First-principles data

## Ga1 Ge1 Mn1 in P4/nmm, lead atom occupying a germanium lattice site, 1 out of 8
N12 results
average DOS within approximately ±0.4 eV of the Fermi level: 0.588 states/eV per atom
spin polarization ratio near the Fermi energy: -39.63 %
net spin magnetization integrated over the cell: 12.94 μ_B
largest on-site spin moment: 1.801 μ_B